Computed values

According to LAK on r2SCAN geometries, an O atom (bonded to 1 Ga and 2 Zn; 2.84 Å from the defect) at an O vacancy (charge 0; the missing O was bonded to 1 Ga and 3 Zn; nearest metals Zn at 1.6 Å, Ga at 1.6 Å, Zn at 1.8 Å, Ga at 3.0 Å and Zn at 3.0 Å) in non-crystalline Ga-Zn oxide of metal composition Ga:Zn = 1:1 (remark: such values missed their lab check; a learned potential made the glass) has a quadrupole coupling C_Q of ¹⁷O of 4.59 MHz.
At the DFT-r2SCAN level, an O atom (bonded to 2 In and 2 Ga; 3.60 Å from the defect) at interstitial H (charge -1; as H on metal; nearest metals In at 1.8 Å, Ga at 2.4 Å, Ga at 2.9 Å, In at 2.9 Å and Zn at 3.0 Å) in amorphous In-Ga-Zn-O (In:Ga:Zn = 3:2:1) (remark: such values missed their lab check; a learned potential made the glass; usually not the lowest form at this charge) shows a quadrupole coupling C_Q of ¹⁷O of -2.26 MHz and a field-gradient asymmetry η of 0.29.
At the DFT-r2SCAN level, an O atom (bonded to 2 Ga and 2 Zn; 3.77 Å from the defect) at interstitial H (charge +1; as a hydroxyl; nearest metals Ga at 2.3 Å, Ga at 2.6 Å, Ga at 2.7 Å, Ga at 3.1 Å and Ga at 3.3 Å) in non-crystalline Ga-Zn oxide of metal composition Ga:Zn = 2:1 (remark: such values missed their lab check; a learned potential made the glass; includes a lasting rearrangement of the glass) shows a quadrupole coupling C_Q of ¹⁷O of 3.59 MHz and a field-gradient asymmetry η of 0.25.
At the LAK on r2SCAN geometries level, an O atom (bonded to 2 In and 1 Zn; to 3 In and 1 Zn without the defect; 3.68 Å from the defect) at interstitial H (charge -1; as a hydroxyl; nearest metals Zn at 2.5 Å, In at 2.6 Å, In at 2.6 Å, Zn at 2.7 Å and In at 2.9 Å) in non-crystalline In-Zn oxide of metal composition In:Zn = 2:1 (remark: such values missed their lab check; a learned potential made the glass; it may ionize in a larger cell; metals trap two of the electrons, and in HSE06 such forms are almost never as stable as charge +1; includes a lasting rearrangement of the glass) shows a quadrupole coupling C_Q of ¹⁷O of 3.79 MHz.
According to LAK on r2SCAN geometries, an O atom (bonded to 1 In and 2 Ga; 2.52 Å from the defect) at an O vacancy with one H 2.6 Å away (charge -1; as H on metal; the missing O was bonded to 3 In and 1 Ga; the metals nearest to the vacant site are In at 1.7 Å, Ga at 2.2 Å, In at 2.2 Å, Ga at 2.5 Å and Ga at 3.5 Å) in non-crystalline In-Ga oxide of metal composition In:Ga = 2:1 (remark: such values missed their lab check; a learned potential made the glass; metals trap two of the electrons, and in HSE06 such forms are almost never as stable as charge +1) has a quadrupole coupling C_Q of ¹⁷O of 6.32 MHz.
According to LAK on r2SCAN geometries, an O atom (bonded to 3 In and 1 Ga; 2.92 Å from the defect) at interstitial H (charge -1; as H on metal; nearest metals Ga at 1.8 Å, In at 2.1 Å, In at 2.3 Å, In at 3.0 Å and Ga at 3.3 Å) in non-crystalline In-Ga oxide of metal composition In:Ga = 1:1 (remark: such values missed their lab check; a learned potential made the glass; usually not the lowest form at this charge) has a quadrupole coupling C_Q of ¹⁷O of 1.92 MHz.
According to DFT-r2SCAN, an O atom (bonded to 3 Ga at 1.82 to 1.91 Å) in amorphous In-Ga-Zn oxide (In:Ga:Zn = 2:3:1) (defect-free, quenched sample 6) (remark: such values missed their lab check; a learned potential made the glass) has a quadrupole coupling C_Q of ¹⁷O of 5.10 MHz and a field-gradient asymmetry η of 0.38.
According to LAK on r2SCAN geometries, an O atom (bonded to 2 In and 1 Ga; 3.96 Å from the defect) at an O vacancy with one H 2.1 Å away (charge -1; as H on metal; the missing O was bonded to 1 In and 3 Zn; the metals nearest to the vacant site are Zn at 1.6 Å, Zn at 1.9 Å, In at 2.0 Å, Zn at 2.7 Å and Zn at 3.3 Å) in amorphous In-Ga-Zn-O (In:Ga:Zn = 3:1:1) (remark: such values missed their lab check; a learned potential made the glass; it may ionize in a larger cell; metals trap two of the electrons, and in HSE06 such forms are almost never as stable as charge +1) has a quadrupole coupling C_Q of ¹⁷O of 2.87 MHz.
At the HSE06 on r2SCAN geometries level, an O atom (bonded to 2 Ga and 2 Zn; to 1 Ga and 2 Zn without the defect; 3.28 Å from the defect) at interstitial H (charge +1; as a hydroxyl; nearest metals Ga at 2.4 Å, Ga at 2.4 Å, Ga at 2.6 Å, Zn at 2.7 Å and Zn at 3.1 Å) in non-crystalline Ga-Zn oxide of metal composition Ga:Zn = 5:1 (remark: such values missed their lab check; a learned potential made the glass) shows a quadrupole coupling C_Q of ¹⁷O of 2.39 MHz.
At the LAK on r2SCAN geometries level, an O atom (bonded to 1 In and 3 Ga; 2.77 Å from the defect) at an O vacancy with two H 3.9 and 4.1 Å away (charge 0; as two H on metals; the missing O was bonded to 3 Ga; the metals nearest to the vacant site are Ga at 2.1 Å, Ga at 2.1 Å, Ga at 2.8 Å, Ga at 2.9 Å and Ga at 2.9 Å) in non-crystalline In-Ga oxide of metal composition In:Ga = 1:5 (remark: such values missed their lab check; a learned potential made the glass; includes a lasting rearrangement of the glass) shows a quadrupole coupling C_Q of ¹⁷O of 2.81 MHz.
According to HSE06 on r2SCAN geometries, an O atom (bonded to 3 In and 1 Zn; 2.63 Å from the defect) at interstitial H (charge +1; as a hydroxyl; nearest metals Zn at 2.3 Å, In at 2.4 Å, In at 2.4 Å, In at 2.6 Å and In at 3.7 Å) in amorphous In-Zn oxide (In:Zn = 5:1) (remark: such values missed their lab check; a learned potential made the glass) has a quadrupole coupling C_Q of ¹⁷O of 2.93 MHz.
According to LAK on r2SCAN geometries, an O atom (bonded to 3 Zn; to 4 Zn without the defect; 3.50 Å from the defect) at an O vacancy (charge +2; the missing O was bonded to 1 Ga and 3 Zn; nearest metals Zn at 2.0 Å, Zn at 2.4 Å, Zn at 2.6 Å, Ga at 2.6 Å and Zn at 3.0 Å) in amorphous Ga-Zn oxide (Ga:Zn = 1:5) (remark: such values missed their lab check; a learned potential made the glass) has a quadrupole coupling C_Q of ¹⁷O of 4.37 MHz.
At the DFT-r2SCAN level, an O atom (neighbours Zn at 2.05 Å (which has 4 O), In at 2.08 Å (4 O), In at 2.10 Å (6 O), In at 2.17 Å (5 O); 2.25 Å from the defect) at an O vacancy (charge +2; the missing O was bonded to 1 In and 3 Zn; nearest metals Zn at 1.9 Å, Zn at 2.4 Å, Zn at 2.4 Å, In at 2.6 Å and Zn at 3.1 Å) in amorphous In-Ga-Zn oxide (In:Ga:Zn = 2:1:2) (remark: such values missed their lab check; a learned potential made the glass) shows a quadrupole coupling C_Q of ¹⁷O of 2.22 MHz and a field-gradient asymmetry η of 0.74.
At the LAK on r2SCAN geometries level, an O atom (bonded to 1 Ga and 3 Zn; 2.99 Å from the defect) at interstitial H (charge -1; as a hydroxyl; nearest metals Zn at 2.3 Å, Zn at 2.5 Å, Ga at 2.6 Å, Ga at 2.6 Å and Zn at 2.7 Å) in amorphous In-Ga-Zn-O (In:Ga:Zn = 1:3:6) (remark: such values missed their lab check; a learned potential made the glass; it may ionize in a larger cell; metals trap two of the electrons, and in HSE06 such forms are almost never as stable as charge +1) shows a quadrupole coupling C_Q of ¹⁷O of 2.49 MHz.
According to LAK on r2SCAN geometries, an O atom (bonded to 3 Ga; 3.28 Å from the defect) at an O vacancy (charge 0; the missing O was bonded to 3 Ga; nearest metals Ga at 1.4 Å, Ga at 1.8 Å, Ga at 2.2 Å, Ga at 2.8 Å and Ga at 3.0 Å) in amorphous Ga2O3 (remark: such values missed their lab check; a learned potential made the glass) has a quadrupole coupling C_Q of ¹⁷O of 5.41 MHz.
At the HSE06 on r2SCAN geometries level, an O atom (neighbours Ga at 1.95 Å (which has 5 O), Ga at 2.10 Å (5 O), In at 2.14 Å (5 O), In at 2.17 Å (6 O); 2.45 Å from the defect) at an O vacancy (charge 0; the missing O was bonded to 1 In, 2 Ga and 1 Zn; nearest metals Ga at 1.5 Å, Zn at 1.7 Å, Ga at 2.3 Å, In at 2.3 Å and Ga at 3.5 Å) in amorphous In-Ga-Zn-O (In:Ga:Zn = 1:4:1) (remark: such values missed their lab check; a learned potential made the glass) shows a quadrupole coupling C_Q of ¹⁷O of -2.38 MHz and a field-gradient asymmetry η of 0.43.
At the HSE06 on r2SCAN geometries level, an O atom (bonded to 1 In and 2 Ga; to 2 In and 1 Ga without the defect; 1.89 Å from the defect) at an O vacancy holding one H (charge +1; as H on metal; the missing O was bonded to 3 Ga; nearest metals Ga at 1.9 Å, Ga at 1.9 Å, Ga at 2.6 Å, In at 3.2 Å and Ga at 3.3 Å) in amorphous In-Ga oxide (In:Ga = 1:2) (remark: such values missed their lab check; a learned potential made the glass) shows a quadrupole coupling C_Q of ¹⁷O of 5.94 MHz.
According to DFT-r2SCAN, an O atom (bonded to 1 In and 3 Zn; 2.77 Å from the defect) at an O vacancy holding two H (charge 0; as two H on metals; the missing O was bonded to 2 In and 2 Zn; nearest metals In at 2.1 Å, Zn at 2.2 Å, Zn at 2.4 Å, In at 2.8 Å and Zn at 3.0 Å) in non-crystalline In-Zn oxide of metal composition In:Zn = 1:2 (remark: such values missed their lab check; a learned potential made the glass; includes a lasting rearrangement of the glass) has a quadrupole coupling C_Q of ¹⁷O of -1.17 MHz and a field-gradient asymmetry η of 0.62.
At the DFT-r2SCAN level, an O atom (bonded to 2 Ga and 1 Zn; 3.47 Å from the defect) at an O vacancy with one H 2.2 Å away (charge -1; as H on metal; the missing O was bonded to 2 In and 1 Ga; the metals nearest to the vacant site are In at 1.4 Å, In at 1.9 Å, Ga at 2.9 Å, Zn at 3.0 Å and Ga at 3.1 Å) in a-InGaZnO4 at a low density of 5.53 g/cm³ (remark: such values missed their lab check; a learned potential made the glass; it may ionize in a larger cell; metals trap two of the electrons, and in HSE06 such forms are almost never as stable as charge +1) shows a quadrupole coupling C_Q of ¹⁷O of -5.01 MHz and a field-gradient asymmetry η of 0.74.
According to LAK on r2SCAN geometries, an O atom (bonded to 4 Zn; 3.94 Å from the defect) at an O vacancy (charge +2; the missing O was bonded to 1 Ga and 3 Zn; nearest metals Zn at 2.3 Å, Zn at 2.4 Å, Zn at 2.7 Å, Ga at 3.0 Å and Ga at 3.5 Å) in non-crystalline Ga-Zn oxide of metal composition Ga:Zn = 1:2 (remark: such values missed their lab check; a learned potential made the glass) has a quadrupole coupling C_Q of ¹⁷O of -1.29 MHz.
At the LAK on r2SCAN geometries level, an O atom (bonded to 3 In; 3.76 Å from the defect) at an O vacancy with one H 2.6 Å away (charge -1; as H on metal; the missing O was bonded to 3 In and 1 Zn; the metals nearest to the vacant site are Ga at 1.7 Å, In at 1.7 Å, In at 2.5 Å, In at 2.9 Å and Zn at 3.2 Å) in amorphous In-Ga-Zn oxide (In:Ga:Zn = 4:1:1) (remark: such values missed their lab check; a learned potential made the glass; metals trap two of the electrons, and in HSE06 such forms are almost never as stable as charge +1) shows a quadrupole coupling C_Q of ¹⁷O of 5.46 MHz.
At the LAK on r2SCAN geometries level, an O atom (bonded to 1 In, 1 Ga and 2 Zn; 2.59 Å from the defect) at an O vacancy with one H 3.2 Å away (charge -1; as H on metal; the missing O was bonded to 1 In, 1 Ga and 1 Zn; the metals nearest to the vacant site are In at 1.7 Å, In at 2.0 Å, In at 2.3 Å, Zn at 2.3 Å and Zn at 3.7 Å) in amorphous In-Ga-Zn-O (In:Ga:Zn = 5:1:6) (remark: such values missed their lab check; a learned potential made the glass; the structure isn't a minimum in HSE06; metals trap two of the electrons, and in HSE06 such forms are almost never as stable as charge +1; the sign means little, as η is near 1) shows a quadrupole coupling C_Q of ¹⁷O of 2.54 MHz.
At the DFT-r2SCAN level, an O atom (bonded to 3 In; to 4 In without the defect; 2.94 Å from the defect) at an O vacancy holding one H (charge +1; as H on metal; the missing O was bonded to 4 In; nearest metals In at 2.2 Å, In at 2.3 Å, In at 2.3 Å, In at 2.4 Å and In at 3.6 Å) in amorphous In-Ga oxide (In:Ga = 3:1) (remark: such values missed their lab check; a learned potential made the glass) shows a quadrupole coupling C_Q of ¹⁷O of 4.67 MHz and a field-gradient asymmetry η of 0.13.